Simulation summary

ordered Ga1.5Al0.5O3 (Cm) by PBEsol -> lattice parameter a 12.18 Å, unit-cell parameter b 3.020 Å, c 5.760 Å, volumetric mass density 5.356 g cm⁻³, ⟨dNN⟩ 1.834 Å, average nearest-neighbor distance around Al (CN = 4) 1.789 Å
ordered Sc0.6In0.4N (R-3m) by PBEsol -> lattice parameter a 3.234 Å, c 38.91 Å
VSiC2 (R3m), Sc substituting for V, 1 in 7 by PBEsol -> lattice parameter a 3.118 Å, c 15.86 Å, average distance from the impurity site to the 4 nearest atoms 2.164 Å, volume change per atom 2.207 %
Te5Se (C2) by PBE -> lattice parameter a 13.85 Å, unit-cell parameter b 4.547 Å, c 7.701 Å, volumetric mass density 5.860 g cm⁻³, ⟨dNN⟩ 2.776 Å, cell angle beta (conventional cell) 123.1 deg
In2GaAlN4 (Pm), Pb substituting for Ga, 1 in 4 by PBE -> lattice parameter a 5.535 Å, unit-cell parameter b 3.395 Å, c 5.922 Å, average distance from the impurity site to the 4 nearest atoms 2.256 Å, volume change per atom 3.494 %
CSi5 (P3m1), B_Si (site 2 of 5), 1-in-20 replacement by PBE -> lattice parameter a 3.537 Å, c 8.924 Å, average distance from the impurity site to the 4 nearest atoms 2.007 Å, volume change per atom -4.963 %
ordered GaTe0.5Se0.5 (R3m) by PBE+D3(BJ) -> lattice parameter a 3.938 Å, c 24.30 Å, volumetric mass density 5.280 g cm⁻³, ⟨dNN⟩ 2.512 Å, mean interlayer distance 8.101 Å
tetragonal tungsten disilicide, Ge_Si, 1-in-18 replacement by PBEsol -> lattice parameter a 3.209 Å, c 7.834 Å, average distance from the impurity site to the 10 nearest atoms 2.638 Å, volume change per atom 0.649 %
Zr2CN (P4/mmm) by PBEsol -> lattice parameter a 3.261 Å, c 4.609 Å, volumetric mass density 7.061 g cm⁻³, ⟨dNN⟩ 2.305 Å, shortest nearest-neighbor distance 2.305 Å
nickel diarsenide (NiAs2), (111)-oriented slab, ~10 Å thick by PBE -> lattice parameter a 4.148 Å, ⟨dNN⟩ 2.511 Å, separation of the outermost nuclei along the surface normal 8.254 Å
cubic CoZrF6 (Fm-3m), Ta substituting for Zr, 1 in 4 by r²SCAN -> lattice parameter a 8.069 Å, average distance from the impurity site to the 6 nearest atoms 1.906 Å, volume change per atom 0.727 %
SrAu2As2 (P4/nmm) by PBEsol -> lattice parameter a 4.515 Å, c 10.62 Å, volumetric mass density 9.691 g cm⁻³, ⟨dNN⟩ 2.748 Å, shortest nearest-neighbor distance 2.508 Å
indium (In) (Im-3m) by PBE -> lattice parameter a 3.814 Å, volumetric mass density 6.872 g cm⁻³, ⟨dNN⟩ 3.303 Å, average nearest-neighbor distance around In (CN = 8) 3.303 Å [experiment: In (face-centred tetragonal, I4/mmm): density 7.3 g/cm³ (293.2 K)]
KLaTi2O6 (Amm2) by PBE -> lattice parameter a 7.860 Å, unit-cell parameter b 5.586 Å, c 5.605 Å
GeSc2Te4, sheet by PBEsol -> lattice parameter a 4.109 Å, separation of the outermost nuclei along the surface normal 10.28 Å
Y2Sc3GaN6 (P3m1), Ba substituting for Y (site 2 of 2), 1 in 8 by PBEsol -> lattice parameter a 3.261 Å, c 15.82 Å, average distance from the impurity site to the 6 nearest atoms 2.545 Å, volume change per atom 1.969 %
Ta3Mo3C4Si2 (P-3m1), vanadium dopant on a Mo site (3-fold site), doped with 16.7% vanadium by PBE -> lattice parameter a 3.120 Å, c 17.66 Å, average distance from the impurity site to the 3 nearest atoms 2.087 Å, volume change per atom -0.811 %
Ga7As4Sb3 (R3), N_As (site 2 of 2), 1-in-8 replacement by PBE -> lattice parameter a 10.96 Å, c 10.15 Å, average distance from the impurity site to the 4 nearest atoms 2.073 Å, volume change per atom -4.839 %
body-centered cubic tantalum by PBEsol -> lattice parameter a 3.283 Å, volumetric mass density 16.99 g cm⁻³, ⟨dNN⟩ 2.843 Å, shortest nearest-neighbor distance 2.843 Å [experiment: a = 3.3 Å (bcc, bulk), density 16.65 g/cm³ (bcc)]
ordered W0.5Mo0.5S1.5Se0.5 (P3m1), Re_Mo, 1-in-4 replacement by PBE+D3(BJ) -> lattice parameter a 3.191 Å, c 12.20 Å, average distance from the impurity site to the 6 nearest atoms 2.387 Å, volume change per atom 0.043 %
TiCu (P4/nmm), -1.5% biaxial strain in the (001) plane by LDA -> lattice parameter a 2.997 Å, c 5.888 Å [experiment: unstrained TiCu (γ, tetragonal, P4/nmm): a = 3.13, c = 5.91 Å (X-ray powder diffraction)]
Ga5P2Bi3 (Imm2) by PBE -> lattice parameter a 4.263 Å, unit-cell parameter b 21.64 Å, c 6.027 Å
gallium(III) sulfide (Ga2S3) (Imm2) by LDA -> lattice parameter a 3.628 Å, unit-cell parameter b 10.91 Å, c 5.201 Å, volumetric mass density 3.802 g cm⁻³, ⟨dNN⟩ 2.251 Å, shortest nearest-neighbor distance 2.212 Å [experiment: Ga2S3 (α): density 3.65 g/cm³]
HfTaSe3Te (Pm) by r²SCAN+D3(BJ) -> lattice parameter a 6.336 Å, unit-cell parameter b 3.651 Å, c 12.78 Å, cell angle beta (conventional cell) 90.12 deg
GeSiO4 (Cmmm), Ag substituting for Si, under -1.5% of biaxial strain in the (001) plane ({001} on the underlying tetragonal axes), 1 in 8 by PBEsol -> lattice parameter a 5.971 Å, unit-cell parameter b 6.037 Å, c 2.861 Å, average distance from the impurity site to the 6 nearest atoms 1.989 Å, volume change per atom 1.901 %
ordered In0.25Ga0.75Se0.75S0.25 (P3m1), I_Se (site 1 of 3), 1-in-12 replacement by PBE+D3(BJ) -> lattice parameter a 3.827 Å, c 15.94 Å, average distance from the impurity site to the 3 nearest atoms 2.841 Å, volume change per atom 1.851 %
ordered Hf0.2Zr0.4Ti0.4N (Cm) by r²SCAN -> lattice parameter a 10.45 Å, unit-cell parameter b 3.153 Å, c 7.713 Å
ordered Si0.5Ge0.25Sn0.25 (P-4m2) by r²SCAN -> lattice parameter a 4.080 Å, c 5.806 Å
ordered MoS1.25Se0.75 (P3m1), Ta_Mo (site 3 of 4), 1-in-12 replacement by PBE+D3(BJ) -> lattice parameter a 3.211 Å, c 24.42 Å, average distance from the impurity site to the 6 nearest atoms 2.442 Å, volume change per atom 0.189 %
TiNiCd (P-62m) by PBEsol -> lattice parameter a 7.430 Å, c 2.804 Å
C15 YNi2, Co_Ni, 1-in-16 replacement by PBE -> lattice parameter a 7.182 Å, average distance from the impurity site to the 6 nearest atoms 2.527 Å, volume change per atom -0.250 %
TaSiC2 (P3m1), In_Ta (site 1 of 2), 1 in every 8, with +1.5% equibiaxial strain parallel to (0001) in the ordered crystal's frame by PBE -> lattice parameter a 3.270 Å, c 10.98 Å, average distance from the impurity site to the 4 nearest atoms 2.211 Å, volume change per atom 0.624 %